transition-state theory on r2SCAN+rVV10 run on a-SiO₂ with a surface OH coverage of 4.1 per nm², bis(cyclopentadienyl)dihydridomolybdenum adsorbed, 1.45 nm² supercell, gas pressure 10 Pa (remark: not checked against measurements; one patch of a glass that a learned potential made; the slab has a lower form) finished: log10 of the fractional coverage of physisorbed or chemisorbed intact molecules in equilibrium with the gas at 250 °C, not counting reactions = -2.3
transition-state theory on ωB97M-V//r2SCAN+rVV10 run on a-TiO₂ with a surface OH coverage of 4.1 per nm², tricarbonyl(trimethylenemethane)ruthenium adsorbed on a full inhibitor layer of acetylacetone (enol) (bound by Hacac + OH* → C5H7O2* + H2O; 2.0 per nm²), less one molecule per cell,, 1.46 nm² supercell, gas pressure 10 Pa (remark: not checked against measurements; one patch of a glass that a learned potential made; with estimated vibrations) finished: log10 of the fractional coverage of physisorbed or chemisorbed intact molecules in equilibrium with the gas at 250 °C, not counting reactions = -6.3
transition-state theory on ωB97M-V//r2SCAN+rVV10 run on a-HfO₂ with a surface OH coverage of 6.7 per nm², methoxo(methyl)bis(methylcyclopentadienyl)hafnium adsorbed on a full inhibitor layer of butylphosphonic acid (bound by BuPO3H2 + OH* → PC4H10O3* + H2O; 3.3 per nm²), less one molecule per cell,, 1.19 nm² supercell, gas pressure 10 Pa (remark: not checked against measurements; one patch of a glass that a learned potential made; with estimated vibrations) finished: log10 of the fractional coverage of physisorbed or chemisorbed intact molecules in equilibrium with the gas at 250 °C, not counting reactions = -2.7
transition-state theory on ωB97M-V//r2SCAN+rVV10 run on a-Al₂O₃ with a surface OH coverage of 7.2 per nm², dicarbonyl(methylcyclopentadienyl)(nitrosyl)molybdenum adsorbed, 1.11 nm² supercell, gas pressure 10 Pa (remark: not checked against measurements; one patch of a glass that a learned potential made; the slab has a lower form) finished: log10 of the fractional coverage of physisorbed or chemisorbed intact molecules in equilibrium with the gas at 250 °C, not counting reactions = -3.2
transition-state theory on rev-vdW-DF2//r2SCAN+rVV10 run on bare W(110), HfCl4 adsorbed on a full inhibitor layer of butyl(dimethylamino)dimethylsilane (bound by SiMe2(nBu)(NMe2) → SiC8H20N* + ½ H2; 2.0 per nm²), less one molecule per cell,, 1.48 nm² cell, gas at 10 Pa (remark: not checked against measurements; it binds more strongly between the inhibitors; with estimated vibrations) finished: log10 of the fractional coverage of physisorbed or chemisorbed intact molecules in equilibrium with the gas at 250 °C, not counting reactions = -8.6
transition-state theory on r2SCAN+rVV10 run on amorphous WO3 with 4.1 OH per nm² (a model of tungsten's native oxide), tetrakis(dimethylamido)hafnium adsorbed on a full inhibitor layer of (dimethylamino)trimethylsilane (bound by SiMe3(NMe2) + H* → SiC3H9* + C2H7N; 2.7 per nm²), less one molecule per cell,, 1.46 nm² cell, gas at 10 Pa (remark: not checked against measurements; one patch of a glass that a learned potential made; with estimated vibrations) finished: log10 of the fractional coverage of physisorbed or chemisorbed intact molecules in equilibrium with the gas at 250 °C, not counting reactions = -8.7
transition-state theory on r2SCAN+rVV10 run on non-crystalline Si₃N₄ with 4.3 surface NH₂ and 4.3 surface NH per square nanometer, triethylaluminium adsorbed, 1.16 nm² supercell, gas pressure 10 Pa (remark: not checked against measurements; one patch of a glass that a learned potential made; the slab has a lower form) finished: log10 of the fractional coverage of physisorbed or chemisorbed intact molecules in equilibrium with the gas at 250 °C, not counting reactions = 0.0
transition-state theory on optB88-vdW//r2SCAN+rVV10 run on TiN(111), with a full layer of O in the places of the next N, and H on one O in three, pyridine adsorbed, 0.93 nm² cell, gas at 10 Pa (remark: not checked against measurements) finished: log10 of the fractional coverage of physisorbed or chemisorbed intact molecules in equilibrium with the gas at 250 °C, not counting reactions = -4.1
transition-state theory on rev-vdW-DF2//r2SCAN+rVV10 run on Cu₂O(100) with 5.6 bridging OH/nm² (model of native copper oxide), H2 adsorbed on a full inhibitor layer of ethanol (bound by EtOH + OH* → C2H5O* + H2O; 5.6 per nm²), 1.43 nm² supercell, gas pressure 10 Pa (remark: r2SCAN+rVV10 missed its lab check on layers' densities and losses) finished: log10 of the fractional coverage of physisorbed or chemisorbed intact molecules in equilibrium with the gas at 250 °C, not counting reactions = -6.8
transition-state theory on optB88-vdW//r2SCAN+rVV10 run on Mo (110), bare, bis(ethylcyclopentadienyl)ruthenium adsorbed on a full inhibitor layer of aniline (bound by aniline → C6H6N* + ½ H2; 2.6 per nm²), less one molecule per cell,, 1.54 nm² supercell, gas pressure 10 Pa (remark: not checked against measurements; with estimated vibrations) finished: log10 of the fractional coverage of physisorbed or chemisorbed intact molecules in equilibrium with the gas at 250 °C, not counting reactions = -3.2
transition-state theory on rev-vdW-DF2//r2SCAN+rVV10 run on Cu (111), bare, MoCl5 adsorbed on a full inhibitor layer of butylphosphonic acid (bound by BuPO3H2 → PC4H10O3* + ½ H2; 5.4 per nm²), less one molecule per cell,, 1.48 nm² supercell, gas pressure 10 Pa (remark: not checked against measurements; each molecule is taken to wait as the bound ion; the adsorbed precursor is ionized, so this holds only at about one per cell; the reference layer relaxed to a lower form; with estimated vibrations) finished: log10 of the fractional coverage of physisorbed or chemisorbed intact molecules in equilibrium with the gas at 400 °C, not counting reactions = -7.0
transition-state theory on r2SCAN+rVV10 run on bare Ru(0001), triethylaluminium adsorbed, 1.01 nm² cell, gas at 10 Pa finished: log10 of the fractional coverage of physisorbed or chemisorbed intact molecules in equilibrium with the gas at 250 °C, not counting reactions = 0.0